First-principles data

Q: What does DFT (r2SCAN) give for substitutional lead on the indium site (PbIn) in InPdCa<sub>2</sub> [#123] (substituted fraction x = 1/8)?
A: The density of electronic states g(E) within roughly 0.4 eV on either side of the Fermi level is 0.472 states/eV per atom.